We ran r²SCAN+rVV10 on AuCuTe4 (P2/c) and found that its stiffness coefficient c11 is 126 GPa, its stiffness coefficient c12 is 20.3 GPa, its stiffness coefficient c13 is 18.8 GPa, its stiffness coefficient c22 is 42.1 GPa, its stiffness coefficient c23 is 30.6 GPa and its stiffness coefficient c33 is 88.9 GPa.
We ran r2SCAN on IrRh2YC (P4/mmm) and found that its modulus of rigidity is 81.4 GPa, its Young's modulus is 218 GPa, its transverse contraction ratio is 0.34, its ρ_calc is 11.5 g/cm³, its hydrostatic bulk modulus is 221 GPa and its A_U is 0.21.
When Zn2PtSc2 (Cmmm) is calculated with r2SCAN, the N(E_F) is 0.51 per eV per atom.
When LaNbN2 (Pnma) is calculated with r2SCAN, the modulus of rigidity is 109 GPa, the Young's modulus is 277 GPa, the transverse contraction ratio is 0.26, the ρ_calc is 7.64 g/cm³, the hydrostatic bulk modulus is 193 GPa and the A_U is 0.14.
We ran r2SCAN on TiGd4O4Se4 (C2/m) and found that its modulus of rigidity is 42.4 GPa, its Young's modulus is 108 GPa, its transverse contraction ratio is 0.27, its ρ_calc is 6.85 g/cm³, its hydrostatic bulk modulus is 77.1 GPa and its A_U is 0.31.
When Hf2CrB6 (P6/mmm) is calculated with r2SCAN, the n(Hf 5d) per atom summed over filled states is 3.0, the mean energy of the filled hafnium 5d states measured from the Fermi level is -4.23 eV, the n(Cr 3d) per atom summed over filled states is 4.9, the mean energy of the filled chromium 3d states measured from the Fermi level is -2.51 eV, the n(B 2p) per atom summed over filled states is 2.5 and the mean energy of the filled boron 2p states measured from the Fermi level is -5.22 eV.
When GaRuSc2 (P4/mmm) is calculated with r2SCAN, the perceptual lightness L* is 77, the a* coordinate in CIELAB color space is 2, the CIELAB yellow-blue coordinate b* is 3 and the chroma C* is 3.
We ran r2SCAN on IrRh6V2 (C2/m) and found that its main component V_zz of the EFG tensor at V is -0.54 ×10²¹ V/m², its vanadium electric field gradient (EFG) asymmetry parameter is 0.82, its unsigned quadrupole coupling constant (QCC) of V is 0.682 MHz and its max. NQR freq. (V) is 0.135 MHz.